## K₅AuAs₂ (R3̄m)
PBEsol results
calculated band gap: 0.8 eV